- Bi2SrS4 (space group R3m, rhombohedral): r²SCAN+D3(BJ) average volume per atom 26 Å³/atom
- ordered InSe0.5S0.5 (space group P-6m2, hexagonal), +2% biaxial strain in the (0001) plane, other dimensions held: r²SCAN+D4 average electron effective mass 0.14 mₑ
- ordered CsCaAs0.25P0.25Sb0.5 (space group Aem2, orthorhombic): PET-OMat-S+D3(BJ) (machine-learned potential) Voigt–Reuss–Hill shear modulus 9.63 GPa, modulus of elasticity (Hill average) 24.78 GPa, maximum zone-centre phonon frequency ω_max of the modelled cell 247.2 cm⁻¹, energy relative to the I4mm ordering -4.304 meV/atom, Poisson's ratio (Hill) 0.287, vL (polycrystal) 2.933 km s⁻¹
- ordered BaCuP0.5As0.5 (space group P-6m2, hexagonal), -3% biaxial strain in the (10-10) plane: SCAN+rVV10 electronic density of states near the Fermi level (within about 0.2 eV) 0.079 states/eV per atom
- NbS2 (space group R3m, rhombohedral): GFN1-xTB (tight binding) (remark: doubtful: it relaxed to a cell whose proportions differ from the given one's by over 8%) electronic density of states near the Fermi level (within about 0.2 eV) 1.178 states/eV per atom
- LuZn2SbO6 (space group C2/m, monoclinic): HSE06 strong-absorption onset (α = 10 μm⁻¹) 5.206 eV, optical reflectance for 589 nm light 10.54 %, index of refraction at 589 nm 1.962, k at 589 nm 0.000, index of refraction at 193 nm 2.264, k at 193 nm 0.432
- CaZnGa3 (space group I-4m2): HSE06 electronic density of states near the Fermi level (within about 0.2 eV) 0.169 states/eV per atom, Voigt–Reuss–Hill shear modulus 42.19 GPa, modulus of elasticity (Hill average) 102.3 GPa, second-order elastic constant C11 110.0 GPa, second-order elastic constant C12 26.57 GPa, second-order elastic constant C13 31.16 GPa
- Au5Co (space group P4/mmm, tetragonal): LDA electronic density of states near the Fermi level (within about 0.2 eV) 0.782 states/eV per atom, spin polarization near the Fermi level -67.20 %, largest single-site spin moment (m_max) 1.698 μB, E_MCA (positive: easy axis, negative: easy plane) 0.060 meV/atom, MAE per unit volume (positive for easy-axis anisotropy) 0.598 MJ/m³, element-resolved orbital moment for the most magnetic element 0.069 μB
- InPS2 (space group R-3m, rhombohedral): AM05 calculated bandgap 0.0 eV
- GdYIn2Al4 (space group P4/mmm): HSE06 electronic density of states near the Fermi level (within about 0.2 eV) 0.328 states/eV per atom, spin polarization near the Fermi level -5.54 %, Voigt–Reuss–Hill shear modulus 53.24 GPa, modulus of elasticity (Hill average) 127.6 GPa, second-order elastic constant C11 140.3 GPa, second-order elastic constant C12 35.56 GPa
- InNi2MnN (space group P4/mmm, tetragonal): MS-B86bl (remark: doubtful: it includes the strain energy of another functional's geometry) formation enthalpy -0.1 eV atom⁻¹
- ordered Sn0.5Si3.5C (space group Cm, monoclinic), -0.8% biaxial strain in the (001) plane: r2SCAN average volume per atom 17 Å³/atom
- CoLaSb2 (space group P4/nmm, tetragonal): PBEsol average volume per atom 23 Å³/atom
- chalcopyrite MgGeAs2, at 2 GPa: GLLB-SC average electron effective mass 0.12 mₑ
- Cr3Pt7 (space group C2/m): MACE-MPA-0 (machine-learned potential) lowest optical phonon frequency at Γ (imaginary shown as negative) 68.81 cm⁻¹
- HgCu2SiS2Se2 (space group Fmm2, orthorhombic): LDA formation enthalpy -0.4 eV atom⁻¹
- FeCuBr2I2 (space group P1, triclinic), -1% biaxial strain in the (010) plane: SCAN0 net magnetic moment μ 0.0 Bohr magnetons per atom
- CaClI (space group C2/m, monoclinic): PBEsol+D3(BJ) hole conductivity effective mass (directional harmonic mean) 0.865 mₑ, Voigt–Reuss–Hill shear modulus 8.21 GPa, modulus of elasticity (Hill average) 21.86 GPa, Poisson's ratio (Hill) 0.331
- SrAsH (space group R3m, rhombohedral), -0.75% biaxial strain in the (0001) plane: HSE06 average volume per atom 22 Å³/atom
- Ag2CuNTe4 (space group P-421m): r2SCAN average volume per atom 26 Å³/atom
- WIr2Co (space group I4/mmm): PBEsol incompressibility 335 GPa
- Ni2Rh5Mn (space group I4/mmm, tetragonal): PBEsol electronic density of states near the Fermi level (within about 0.2 eV) 1.394 states/eV per atom, spin polarization near the Fermi level 20.35 %, largest single-site spin moment (m_max) 2.615 μB
- La2Fe4RhB4 (space group Fmmm): PBEsol net magnetic moment μ 0.2 Bohr magnetons per atom
- RuW5Mo6 (space group Immm, orthorhombic), on the lattice of Ta6W5Ru: r2SCAN average nearest-neighbor distance 2.773 angstrom, average of the 8 shortest interatomic distances from the Mo site 2.787 angstrom
- TiNi2Al5 (space group I4/mmm): PET-OMat-S (machine-learned potential) Voigt–Reuss–Hill shear modulus 84.06 GPa, modulus of elasticity (Hill average) 205.7 GPa, second-order elastic constant C11 239.4 GPa, second-order elastic constant C12 57.14 GPa, second-order elastic constant C13 76.76 GPa, second-order elastic constant C33 216.1 GPa
- PtSnSSe3 (space group Cm, monoclinic): rev-vdW-DF2 average electron effective mass 0.41 mₑ
- PtTiS2Se2 (space group Pm, monoclinic): GLLB-SC calculated bandgap 0.6 eV
- SnGa2GeP4 (space group Fmm2): r2SCAN crystallographic density Dx 4.413 g cm⁻³, average nearest-neighbor distance 2.384 angstrom, a-axis lattice constant 7.687 angstrom, cell parameter along the b axis 9.074 angstrom, c-axis lattice parameter 9.811 angstrom, average of the 4 shortest interatomic distances from the Ga site 2.430 angstrom
- In2PAs (space group P-3m1), P-3m1 order with 25% unlike pairs: PET-MAD-S 1.6 (machine-learned potential) average volume per atom 22 Å³/atom
- ordered Mg0.625Cd0.375 (space group Cmmm, orthorhombic): PBEsol average volume per atom 21 Å³/atom
- Na2Se (space group Pn-3m, cubic), on the lattice of Ag2Se: TM average electron effective mass 0.26 mₑ
- Bi4Pt4Ti3 (space group I-42m, tetragonal), +2% biaxial strain in the (100) plane: HSE06 calculated smallest valence-to-conduction band gap at the same k-point 1.464 eV, strain energy per atom 7.355 meV/atom, average in-plane stress (tensile positive) 2.687 GPa